DFT results

Compound	Symmetry	Case	Method	Calculated band-gap energy [eV]
LiVN₂	I4̄2d, #122	-	DFT-HSE06	2.32
monoclinic ZnWO₄	-	-1% uniaxial strain along [010]	DFT-HSE06	4.54
TiNb₄	C2/m, #12	-	HSEsol	0.00
PbZnS₂	Pmn2₁, #31	at 1 GPa	HSEsol	0.83